gaseous ZnMe2(NCMe), name: (acetonitrile)dimethylzinc
functional: r2SCAN-D4//ωB97X-D3(BJ)
remark: not checked against measurements; the ion is at best metastable
anion vertical detachment energy: 1.47 eV